Formula  Case  Method  Remark  Result
clean dimer-reconstructed Si(001)-2×1, four dimers per supercell  reaction PH3(g) → PH2* + H* (dissociative adsorption) at the two atoms of one dimer (bare Si and bare Si), in-plane supercell area 1.18 nm²  rev-vdW-DF2//r²SCAN+rVV10  r2SCAN+rVV10 missed its lab check on barriers  activation energy with respect to the adsorbed reactant 0.69 eV; relative energy of the transition state (zero = separated reactants) -0.45 eV; E_a,rev 1.71 eV
hydroxylated (101) face of α-cristobalite (SiO₂) bearing 4.9 Q³ silanols per nm²  etch step (*O)3Si(CH3) + H2O(g) → (*O)2Si(CH3)(OH) + *OH (H2O breaking the Si-O back bond), A_cell = 1.63 nm²  HSE06-D3(BJ)//r²SCAN+rVV10 with a ωB97M-V cluster correction  r2SCAN+rVV10 missed its lab check on barriers  reaction barrier measured from the adsorbed initial state 2.12 eV; transition state energy E_TS referenced to the free reactants 1.56 eV; E_a,rev 1.56 eV